First-principles data

Calculations on hexagonal krypton (Kr) in P63/mmc, no. 194 (under 2 GPa pressure) with r²SCAN+rVV10 yield a CBM effective mass of 0.39 mₑ. As measured, Kr (solid, Fm-3m) at ambient pressure has an electron mass of 0.5 m_e (from Wannier series of methyl iodide impurity, impurity absorption spectra).

Calculations on triclinic niobia (Nb2O5) in P-1, no. 2 (under 16 GPa pressure) with r²SCAN+rVV10 yield a CBM effective mass of 1.30 mₑ. When Nb2O5 (α) is measured, the electron mass is 4 m_e (oxygen-deficient, n-type, Seebeck effect).

With DFT (PBEsol), we obtain for CaPbSn2O6 in Fm-3m a CBM effective mass of 0.23 mₑ.

With r²SCAN+D3(BJ), we obtain for monoclinic C6H10S2 in P21/c, no. 14 (under biaxial strain of -1.5% in the (001) plane) (remark: doubtful) a CBM effective mass of 0.78 mₑ.

Calculations on Sn3GeO8 in Pmmm (-0.5% biaxial strain in the (010) plane) with mBJ yield a CBM effective mass of 0.27 mₑ.

With r2SCAN meta-GGA, we obtain for monoclinic CsAgAu2Se2 in C2/m, no. 12 (under biaxial strain of -1.6% in the (001) plane) (remark: doubtful) a CBM effective mass of 0.38 mₑ.

With TASK, we obtain for wolframite-type magnesium molybdate a CBM effective mass of 2.01 mₑ.

Calculations on hexagonal ordered Si0.5Ge0.5 in P-6m2, no. 187 with r2SCAN meta-GGA yield a CBM effective mass of 0.32 mₑ.

Calculations on rhombohedral TlIF6 in R-3m, no. 166 with DFT (PBEsol) yield a CBM effective mass of 1.35 mₑ.

Calculations on rhombohedral InBiSe2 in R3m, no. 160 with rVV10 (remark: doubtful: the gap is so narrow that the bands may be inverted) yield a CBM effective mass of 0.13 mₑ.

With r2SCAN meta-GGA, we obtain for Ba2Ca2Zn2AsPBi2 in Cm a CBM effective mass of 0.32 mₑ.

With r2SCAN meta-GGA, we obtain for monoclinic TiSi2O6 in C2, no. 5 (remark: doubtful) a CBM effective mass of 6.43 mₑ.

With r2SCAN meta-GGA, we obtain for tetragonal SrCu2O2 in I41/amd, no. 141 (+2.25% strain along [110], no Poisson relaxation) a CBM effective mass of 0.57 mₑ.

With rVV10, we obtain for C8O4Se2 in Pca21 (on the lattice of C8O4S2) a CBM effective mass of 2.52 mₑ.

Calculations on orthorhombic lithium metatantalate (LiTaO3) in Cmmm, no. 65 with EV93 yield a CBM effective mass of 0.54 mₑ.

Calculations on triclinic C8H14O4 in P1, no. 1 (under biaxial strain of -1% in the (010) plane) with r²SCAN+D3(BJ) (remark: doubtful) yield a CBM effective mass of 6.96 mₑ.

With optB88-vdW, we obtain for MgO in Pm-3m (at 12 GPa) a CBM effective mass of 0.28 mₑ.

With MS-PBEl, we obtain for MgPb2I6 in C2/m a CBM effective mass of 0.48 mₑ.

Calculations on rhombohedral MgBe4SSe4 in R3m, no. 160 (under biaxial strain of +3% in the (10-10) plane) with DFT (PBEsol) yield a CBM effective mass of 0.39 mₑ.

With HSE06 hybrid DFT, we obtain for CdSiP2 in I-42d (-0.8% uniaxial strain along [110]) a CBM effective mass of 0.33 mₑ.

Calculations on C20H13Br2As in P-1 with HSE06+D3 yield a CBM effective mass of 2.49 mₑ.

Calculations on C2N2O6S2 in C2/c (at 4.5 GPa) with r²SCAN+D3(BJ) yield a CBM effective mass of 2.86 mₑ.

With HSE06 hybrid DFT, we obtain for trigonal SnZnSSe in P3m1, no. 156 (under biaxial strain of +2% in the (0001) plane) (remark: doubtful) a CBM effective mass of 0.16 mₑ.

Calculations on orthorhombic Mg2GaSbN4 in Pmn21, no. 31 with DFT (PBEsol) yield a CBM effective mass of 0.17 mₑ.